Compound & Space group & Case & Theory & Remark & Self-trapping energy E$_{ST}$ [eV] & Level position below the CBM [eV] & Lattice deformation energy [eV] \\
\hline
RbS$_2$Sb & P-1, no. 2 & excess electron self-trapped as a small polaron & r2SCAN+rVV10 & the carrier may be free & 0.44 & 1.17 & 0.73 \\